Li$_2$MgSe$_4$Sn (I-4, #82), (100) face by r2SCAN+rVV10 => ionization potential 6.32 eV